gas-phase reaction TiCp2Et2 → TiCp2Et + Et; ωB97M(2)//PBE0-D3(BJ); bond dissociation enthalpy at 298 K: 176.6 kJ/mol
a-SiO2 functionalized with OH at 4.1 groups/nm², N atom (in C8H25MoN4; bonded to H, 2 C and Mo) of reacted Mo(NMe2)4 (turned into C8H25MoN4 (with H from the slab, on O)), adsorbed at an areal density of 0.69/nm²; HSE06 ΔSCF on r2SCAN+rVV10 geometries (remark: not checked against measurements; one small patch, and a learned potential made the glass; the surface is metastable, as it has a lower form; other products may be lower); core-level N 1s binding-energy shift (relative to N bonded to 2 C and Mo in gaseous Mo(NMe2)4): 1.85 eV
a-Ga-Zn-O (cation ratio Ga:Zn = 5:1), O atom (bonded to 3 Ga; 3.23 Å from the defect) at interstitial H (charge +1; as a hydroxyl; nearest metals Ga at 2.5 Å, Ga at 2.5 Å, Zn at 2.6 Å, Zn at 2.9 Å and Ga at 3.1 Å); r2SCAN meta-GGA (remark: such values missed their lab check; a learned potential made the glass); quadrupole coupling C_Q of ¹⁷O: 4.75 MHz; field-gradient asymmetry η: 0.68
4H-SiC (space group No. 186), Zn interstitial (Zn_{i}); r2SCAN meta-GGA; Bader charge of the Zn atom (defect charge +2): 0.85 e; Bader charge of the Zn atom (defect charge 0): 0.65 e
amorphous In-Ga-Zn-O (In:Ga:Zn = 2:1:3), In atom (bonded to 5 O; to 6 O without the defect; 3.67 Å from the defect) at an O vacancy (charge +2; the missing O was bonded to 1 In and 2 Zn; nearest metals Zn at 2.2 Å, Zn at 2.3 Å, In at 2.4 Å, Zn at 3.1 Å and In at 3.1 Å); HSE06 on r2SCAN geometries (remark: such values missed their lab check, which had only other elements; a learned potential made the glass); quadrupole coupling C_Q of ¹¹⁵In: -174 MHz
Zn at an Ta site in a-Ta2N, averaged over the different sites; RPBE on r2SCAN geometries (remark: not checked against measurements; a learned potential made the glass); substitution energy (against bulk Zn and bulk Ta): 1.51 eV
hydroxylated m-ZrO2(-111) with 4.5 × 10¹⁴ bridging OH/cm², reaction O-H* + HfCl4 → O-HfCl3* + HCl at a full inhibitor layer of butanethiol (bound by BuSH + OH* → C4H9S* + H2O; 3.0 per nm²), in-plane cell area 1.33 nm², pressure of the gas 10 Pa; transition-state theory on rev-vdW-DF2//r2SCAN+rVV10 (remark: not checked against measurements; from a constrained structure, not a true saddle; the products lie above the transition state; with estimated vibrations); log10 of the net rate per site in s⁻¹, ignoring competing reactions (150 °C): -0.1; log10 of the net rate per site in s⁻¹, ignoring competing reactions (250 °C): 2.4; log10 of the net rate per site in s⁻¹, ignoring competing reactions (350 °C): 3.8
am-Ga2O3, Ga atom (bonded to 4 O; 3.76 Å from the defect) at an O vacancy (charge 0; the missing O was bonded to 3 Ga; nearest metals Ga at 1.6 Å, Ga at 1.6 Å, Ga at 1.9 Å, Ga at 3.4 Å and Ga at 3.5 Å); r2SCAN meta-GGA (remark: not checked against measurements; a learned potential made the glass; with the core hole its sign may differ); initial-state Ga 1s binding-energy shift (relative to its element's mean in the defect-free film): 0.41 eV; initial-state Ga 1s binding-energy shift (relative to the same atom without the defect): 0.02 eV
diamond cubic Si (space group Fd-3m), interstitial Fe next to interstitial H, charge 0, spin 3/2, about Cs symmetry, nucleus: H with 1 Si at 1.58 Å, part of the defect, 3.47 Å from the atom with the most spin; PBEsol on HSE06 geometries; isotropic ¹H hyperfine coupling a: 8.76 MHz; axial ¹H hyperfine coupling b (A∥ = a + 2b): 1.32 MHz; net spin on the atom (in its Voronoi cell): 0.024 electrons
AlN (space group No. 186), slip by 1/3[1-100] on the (0001) plane, slip between the narrowly spaced planes (glide set), 3% out-of-plane tension, p–V-type work against that constant normal stress counted; r2SCAN meta-GGA; slip vector length: 1.794 Å
Ti substituting for one Mo atom 0.7 Å beneath the stepped Mo(321) surface; BEEF-vdW on rescaled rev-vdW-DF2 geometries (remark: the same calculation in rev-vdW-DF2 missed its lab check on pure metals); substitution energy (Ti taken from solid Ti, Mo returned to solid Mo): -0.92 eV; segregation energy (from the like site 4.0 Å deep, negative if this site is favored): -0.11 eV
amorphous InGaZnO4 of low density (5.53 g/cm³), Zn atom (neighbours O at 1.93, 1.94 and 2.07 Å; H at 1.76 Å; nearest metal In at 2.84 Å; 1.76 Å from the defect) at interstitial H (charge -1; as H on metal; nearest metals Zn at 1.8 Å, In at 1.9 Å, Zn at 2.5 Å, Ga at 2.8 Å and In at 3.1 Å); r2SCAN meta-GGA (remark: not checked against measurements; a learned potential made the glass; usually not the lowest form at this charge; without the cell's charged background, about 0.2 eV higher per unit of positive charge; with the core hole its sign may differ); initial-state Zn 1s binding-energy shift (relative to its element's mean in the defect-free film): 0.09 eV; initial-state Zn 1s binding-energy shift (relative to the same atom without the defect): -0.46 eV
intermediate of the gas-phase ligand exchange Mo(N(CH3)2)4 + BH3 → MoH(N(CH3)2)3 + BH2N(CH3)2, total spin 0, having both the existing and the new bonds; r2SCAN-D4//ωB97X-D3(BJ) (ωB97X-V for some structures) (remark: not checked against measurements); enthalpy at 298 K relative to the separated reactants: -197.3 kJ/mol
beta-Si3N4, substitutional Al impurity at the Si site (Al_{Si}), -1 charge state, 1 × 10²⁰ defects per cm³, excluding phonon scattering by free carriers; HSE06 (partly with r2SCAN force constants) + T-matrix and Boltzmann transport (remark: the same calculation in r2SCAN missed its lab check on dopants that give free carriers; the defect's scattering is probably a little low; this method makes the pure crystal's conductivity far too high); mean phonon-defect scattering rate (2 THz): 0.098 ns⁻¹; mean phonon-defect scattering rate (3 THz): 1.2 ns⁻¹; mean phonon-defect scattering rate (4 THz): 2.0 ns⁻¹; mean phonon-defect scattering rate (6 THz): 15 ns⁻¹; mean phonon-defect scattering rate (8 THz): 48 ns⁻¹; mean phonon-defect scattering rate (12 THz): 57 ns⁻¹
wurtzite GaN (space group No. 186), substitutional As impurity at the Ga site (As_{Ga}), lowest formation energy configuration for each q; HSE06 hybrid DFT (remark: not checked against measurements); relaxation volume (charge +2, Fermi level at the valence band top): 0.4 Å³; relaxation volume (charge +2, Fermi level at the conduction band bottom): 12.6 Å³; slope of the formation energy with tensile biaxial strain in the (001) plane (charge +2, Fermi level at the valence band top): -56 meV/%; slope of the formation energy with tensile strain under uniaxial stress along [100] (charge +2, Fermi level at the valence band top): -19 meV/%
a-In-Zn-O (cation ratio In:Zn = 1:1), O atom (of a hydroxyl; neighbours Zn at 2.13 Å (which has 4 O), In at 2.19 Å (6 O), In at 2.20 Å (6 O); H at 1.010 Å; 1.01 Å from the defect) at interstitial H (charge +1; as a hydroxyl; nearest metals Zn at 2.4 Å, Zn at 2.6 Å, In at 2.6 Å, In at 2.8 Å and In at 3.0 Å), 1 eV smearing, energy calibration from the experimental ZnO peak position; r2SCAN with half a core hole (remark: such values missed their lab check; a learned potential made the glass); onset of the O K-edge absorption (where the cross-section reaches 0.25 Mb): 533.01 eV; centroid of the O K-edge absorption (over 528 to 548 eV): 540.05 eV; peak energy of the O K-edge absorption (1st of 3 peaks): 534.7 eV; peak energy of the O K-edge absorption (2nd of 3 peaks): 537.6 eV; peak energy of the O K-edge absorption (3rd of 3 peaks): 541.6 eV
rock salt AlN with Ca on 25% of the cation sites and V on 12.5% of the cation sites, stress-free, one quasi-random Al30Ca12V6N48 cell; HSE06 on r2SCAN+rVV10 geometries (remark: this method missed its lab check); theoretical band gap (counting any defect levels): 2.16 eV
zinc blende AlAs, As on the Al site (As_{Al}), charge state 0; r2SCAN meta-GGA (remark: such values missed their lab check); initial-state As 3d binding-energy shift from the perfect crystal (one atom 0.0 Å from the defect's centre): 1.36 eV; initial-state As 3d binding-energy shift from the perfect crystal (mean over 3 atoms 2.6 Å from the defect's centre, the lower in value of 2 sorts there): 0.17 eV; initial-state As 3d binding-energy shift from the perfect crystal (one atom 2.6 Å from the defect's centre, the higher in value of 2 sorts there): 0.25 eV; initial-state As 3d binding-energy shift from the perfect crystal (mean over 3 atoms 4.7 Å from the defect's centre): 0.02 eV
Ag (space group No. 225), exchange of a solute Ru atom with a neighboring Ag vacancy, jump vector (0, 0.5, 0.5) in fractional coordinates, jump length 2.9 Å; RPBE (remark: not checked against measurements; sensitive to the k-points; not relaxed in its magnetic state); energy barrier: 0.89 eV
tetragonal (P42/nmc) ZrO2 with La on 6.25% of the cation sites, Ge on 3.12% of the cation sites and compensating vacancies on 1.56% of the O sites, stress-free, one quasi-random Zr29La2GeO63 cell; GGA-PBEsol (remark: the same calculation in r2SCAN+rVV10 missed its lab check); energy relative to the polar Pca21 phase: -34.0 meV per formula unit
single Ga atom on freestanding 1T-TiS2 monolayer with one S vacancy in the top S layer; r2SCAN+rVV10 (remark: not checked against measurements); barrier to pass through the sheet from where it lands (from above): 2.17 eV; barrier to pass through the sheet from where it lands (from below): 2.15 eV
gas-phase oxidative addition WCp2 + SiH2Cl2 → WH(SiHCl2)Cp2; PW6B95-D3(BJ)//ωB97X-D3(BJ) (remark: the same calculation in ωB97M-V missed its lab check on activation energies; spin-contaminated; strong spin-orbit coupling is left out); activation enthalpy at 298 K (from separated reactants, singlet path): 3.7 kJ/mol
rhombohedral-stacked WSe2 bilayer in the AbA BcB configuration, εxx = εyy = +4%, atomic planes listed from the bottom, A/B/C for anions and a/b/c for cations; optB86b-vdW (remark: not checked against measurements); electrostatic potential step (vacuum above minus below): -65.8 mV; interlayer shear mode of rigid layers: 15.5 cm-1; interlayer breathing mode of rigid layers: 25.9 cm-1; splitting of the top two valence bands at K: 74 meV; mean electrostatic potential at the upper layer's atoms minus the lower's: -65.0 mV
amorphous In-Ga oxide (In:Ga = 2:1), O atom (neighbours Ga at 1.89 Å (which has 4 O), In at 2.07 Å (4 O), In at 2.13 Å (5 O); 2.08 Å from the defect) at an O vacancy holding one H (charge +1; as H on metal; the missing O was bonded to 3 In and 1 Ga; nearest metals In at 2.1 Å, Ga at 2.1 Å, In at 2.4 Å, In at 2.6 Å and In at 3.3 Å); r2SCAN ΔSCF (remark: not checked against measurements; a learned potential made the glass; without the cell's charged background, about 0.2 eV higher per unit of positive charge); core-level O 1s binding-energy shift (relative to its element's mean in the defect-free film): 0.39 eV
organosilicate glass (SiCOH) with 25% of the bridging O atoms replaced by CH2 (Si32C16O48H32 supercell), one Kr atom, at the bottleneck in one glass model, encircled by 8 Si, 2 C and 6 O atoms, centred 1.7 Å from the closest atom of the undistorted host, tightest contact 2.77 Å from guest Kr to host H; r2SCAN+rVV10 (remark: not checked against measurements; the glass is a bond-switching model); barrier to permeation (highest point of the easiest path through the glass, relative to the free gas): 0.89 eV; barrier to diffusion (highest point of the easiest path through the glass, relative to the lowest site): 1.15 eV; zero-point correction to the barrier to permeation: 0.01 eV
amorphous In-Ga-Zn-O (In:Ga:Zn = 3:1:1), O atom (bonded to 1 In and 2 Ga; 3.94 Å from the defect) at interstitial H (charge +1; as a hydroxyl; nearest metals In at 2.5 Å, In at 2.8 Å, In at 2.9 Å, In at 3.1 Å and In at 3.1 Å); HSE06 on r2SCAN geometries (remark: such values missed their lab check; a learned potential made the glass); quadrupole coupling C_Q of ¹⁷O: 5.87 MHz
HF-assisted hydrolysis of the Si–O bond in the SiO2 cluster model SiF3-OSi(OH)3 in aqueous solution, plus 3 explicit H2O, etchant conc. 1 M, proceeding associatively; ωB97M-V/SMD//B3LYP-D4 (remark: this method missed its lab check); electronic energy of the third intermediate relative to the separated reactants (adduct): -37.8 kJ/mol; electronic energy of the fourth transition state relative to the separated reactants (Si-O breaks): -40.2 kJ/mol; electronic energy of the product complex relative to the separated reactants: -40.1 kJ/mol
Mo5Si3 (space group No. 140), vacancy-mediated Mo self-diffusion jump, 16k-to-4b jump of 3.02 Å on the Mo sublattice, fractional displacement (0.28, 0.08, 0.25); PBEsol + a wind-force scattering model (remark: the same calculation in r2SCAN missed its lab check; the calculated sign isn't robust; its sign is often wrong in transition metals); electron-wind coefficient K, the wind's effective charge times the resistivity (negative if pushed along the electron flow) (current along the jump): 33 μΩ cm
amorphous Al2O3 with 7.2 OH per 100 Å² of surface, reaction Mo(CO)6 → Mo(CO)5* + CO at a full inhibitor layer of methanesulfonic acid (bound by MeSO3H + OH* → CH3SO3* + H2O; 3.6 per nm²), surface cell area 1.11 nm²; optB88-vdW//r2SCAN+rVV10 (remark: not checked against measurements; one patch of a glass that a learned potential made; the slab has a lower form); reaction energy (from the separated reactants to the adsorbed products): 1.40 eV; reaction energy (from the separated reactants to the separated products): 1.58 eV
rutile TiO2 with 2 Si for Ti in 8 formula units, one quasi-random cell, stress-free, space group Cm, the ideal rutile cell's axes a ≤ b; r2SCAN+rVV10 (remark: not checked against measurements; the cell is polar, so this may be a frozen ferroelectric's response; undoped rutile TiO2 comes out much too soft; includes local shifts around the defects); ionic polarization from formal charges: 4.1 μC/cm²
PCl(NCO) + Cl⁺ + 2e⁻ channel in the electron ionization of gas-phase PCl2(NCO); B2GP-PLYP-D3(BJ)//ωB97X-D3(BJ) (remark: not checked against measurements); thermochemical threshold energy at 0 K: 16.09 eV
CF2O* → CFO* + F* on Rh(211); optB88-vdW//rev-vdW-DF2 (remark: the same calculation in rev-vdW-DF2 missed its lab check); activation barrier from the adsorbed reactant: 0.21 eV; energy of the transition state relative to the gas-phase reactant: -0.70 eV